Simulation summary

Calculations on the band of the symmetric C-H stretch of CH3 bonded to C (3 modes per cell) at the reacting site after the step Si-H* + Hf(NEtMe)4 → Si-Hf(NEtMe)3* + HNEtMe on Si0.5Ge0.5(100)-(2×1) at 1 ML H coverage (one H on each dimer atom) (1.2 nm² supercell) with rev-vdW-DF2 (remark: one random arrangement of the alloy; the product may have lower forms) yield an intensity-weighted mean harmonic frequency of 2938 cm^-1.